First-principles data

[r2SCAN with half a core hole] amorphous Ga₂O₃, O atom (neighbours Ga at 1.83 Å (which has 4 O), Ga at 1.85 Å (4 O), Ga at 1.85 Å (4 O)), defect-free, quenched sample 8, 1 eV broadening, energy scale calibrated to ZnO's measured peak (remark: not checked against measurements; a learned potential made the glass): O K-edge XAS peak cross-section (1st of 4 peaks) = 1.08 Mb, O K-edge absorption cross section at the 2nd of 4 peaks = 1.26 Mb, maximum cross-section of the 3rd of 4 peaks in the O K-edge absorption spectrum = 1.25 Mb, σ_peak (O K-edge, peak 4 of 4) = 0.45 Mb
[rev-vdW-DF2] surface CoH(PF₃)₄ splitting into CoH(PF₃)₃ and PF₃, all adsorbed, on Co/Si-terminated CoSi(100) precovered with 10.2 H per nm², 1.56 nm² cell (remark: this method missed its lab check on clean surfaces' barriers; only an estimate, as no saddle converged; the clean surface's value is doubtful): ETS(covered) − ETS(clean), both relative to the gas phase = 1.83 eV
[r2SCAN+rVV10] polar orthorhombic (Pca21) Hf0.5Zr0.5O2 with Na on 6.25% of the cation sites and compensating vacancies on 4.69% of the O sites, stress-free, one quasi-random Hf15Zr15Na2O61 cell (remark: linear only in small fields): one third of the trace of the static dielectric tensor at fixed strain = 27.1, long-axis (a) static dielectric constant, strain-clamped = 20.9, εb at fixed strain (static) = 23.8, static dielectric constant along the polar c axis at fixed strain = 36.6
[r²SCAN] monoclinic ZrO₂ (P2₁/c, no. 14), (C_O + Cl_O) complex, in its lowest form at each charge (remark: not checked against measurements): relaxation volume ΔV_rel of the -2 charge state, Fermi energy at the valence band edge = 12.3 Å^3, Ω_rel for q = -2 with EF at the conduction-band minimum = 12.1 Å^3